compound & symmetry & case & theory & result \\
\hline
PtRuO4 & Cmmm & - & r2SCAN & magnetic moment 0.00 μB per atom \\
La$_2$HgThO$_6$ & P6$_3$/mmc, No. 194 & temperature: 300 & Boltzmann equation in r2SCAN & mean lattice thermal conductivity at 300 K by the Boltzmann equation in r2SCAN 5.85 W/(m K) \\
KNaAs$_2$H$_4$ & I4/mcm, No. 140 & - & DD-r2SCANH with spin-orbit coupling & calculated band gap 3.74 eV \\
Rb2MgGeCl6 & Pmc2_1, No. 26 & - & r2SCAN+rVV10 & density 3.00 g/cm³; cohesive energy 3.45 eV/atom \\
Ba2InTaO6 & Fm-3m & - & G0W0@r2SCAN (with r2SCAN's spin-orbit coupling added) & calculated least direct gap by G0W0 with spin-orbit coupling 6.34 eV; calculated excess of the least direct gap over the band gap by G0W0 with spin-orbit coupling 0.00 eV \\
Zr3Zn & P4/mmm & - & PBEsol & density 6.95 g/cm³; states at Fermi level 1.01 per eV per atom \\
CsTaCl$_6$ & R$\bar{3}$, No. 148 & - & r2SCAN+rVV10 & density 3.87 g/cm³; energy above competing phases 7 meV/atom; cohesive energy 4.04 eV/atom \\
Mg$_2$RuH$_6$ & Fm$\bar{3}$m, No. 225 & - & PBEsol, with the gap widened to HSE06's & electronic permittivity with the gap widened to HSE06's 4.7; static permittivity with the gap widened to HSE06's 17.2 \\
Ba$_2$Se$_2$S & I4$_1$md, No. 109 & - & r2SCAN+rVV10 & calculated band gap 0.95 eV \\
MgZnC & F$\bar{4}$3m, No. 216 & - & r2SCAN & hole mass in the heaviest direction 0.56 mₑ; holes' distance to the next band at their edge 0.00 eV \\
CdP$_2$ & Pna2$_1$, No. 33 & - & G0W0@r2SCAN (with r2SCAN's spin-orbit coupling added) & calculated least direct gap by G0W0 with spin-orbit coupling 2.48 eV; calculated excess of the least direct gap over the band gap by G0W0 with spin-orbit coupling 0.33 eV \\
Rb$_3$WO$_3$F$_3$ & R3, No. 146 & - & r2SCAN & volume 19.0 Å³ per atom \\
TiSn$_2$O$_6$ & Cm, No. 8 & - & r2SCAN & density 5.72 g/cm³; energy above competing phases 87 meV/atom; cohesive energy 5.41 eV/atom \\
La$_2$O$_2$Te & I4/mmm, No. 139 & - & G0W0 with spin-orbit coupling & calculated band gap 3.17 eV \\
Hf2O(PO4)2 & Cmce & - & r2SCAN, of the electrons alone, at long wavelengths & refractive index 1.781; birefringence 0.123 \\
BaGaH$_5$ & P2$_1$, No. 4 & - & r2SCAN & magnetic moment 0.00 μB per atom \\
NaLiV2O6 & C2/c & - & r2SCAN & density 2.84 g/cm³; energy above competing phases -6 meV/atom; cohesive energy 5.43 eV/atom \\
Bi$_2$TeO$_4$Br$_2$ & Imm2, No. 44 & - & r2SCAN+rVV10 & calculated band gap 2.13 eV \\
Pb$_2$Bi$_2$O$_5$ & C2/m, No. 12 & - & r2SCAN+rVV10 & formation energy -1.27 eV per atom \\
Cs$_2$RbBiO$_4$ & Pmmn, No. 59 & - & r2SCAN+rVV10 & magnetic moment 0.00 μB per atom \\
UIr$_2$B$_2$C & I4/mmm, No. 139 & - & r2SCAN & density 14.45 g/cm³; energy above competing phases -44 meV/atom; cohesive energy 7.18 eV/atom; states at Fermi level 0.47 per eV per atom \\
Ba$_3$SrN$_2$F$_2$ & Cm, No. 8 & - & DD-r2SCANH with spin-orbit coupling & excess of the least direct gap over the band gap by DD-r2SCANH 0.01 eV \\
Hf$_4$ZnSi & P4/mcc, No. 124 & - & LDA & magnetic moment 0.00 μB per atom \\
NiAs$_2$O$_6$ & P$\bar{3}$1m, No. 162 & - & r2SCAN+U & volume 9.8 Å³ per atom \\
ZrMoSi & Pnma, No. 62 & - & r2SCAN & density 7.07 g/cm³; energy above competing phases -61 meV/atom; cohesive energy 6.09 eV/atom; states at Fermi level 0.42 per eV per atom \\
NaBeF$_3$ & P2$_1$, No. 4 & - & r2SCAN & density 2.50 g/cm³; energy above competing phases 22 meV/atom; cohesive energy 4.81 eV/atom \\
NaLiO & P6$_3$/mmc, No. 194 & - & r2SCAN & calculated least direct gap 3.93 eV \\
LaB2N3 & P63/mcm & - & r2SCAN & calculated band gap 1.60 eV \\
LiTlTe & F$\bar{4}$3m, No. 216 & - & r2SCAN+rVV10 & static dielectric constant 41.9 \\
LiGaH$_4$ & P2/c, No. 13 & - & r2SCAN+rVV10 & scattering efficiency of the strongest Raman line between 1500 and 3000 cm⁻¹ 911.4 10⁻⁹ per cm and steradian \\
K$_2$MgTiO$_4$ & P2/m, No. 10 & - & HSE06 & calculated least direct gap 4.11 eV; density 3.57 g/cm³; energy above competing phases 159 meV/atom \\
NbCrP & Pnma, No. 62 & - & PBE & volume 13.6 Å³ per atom \\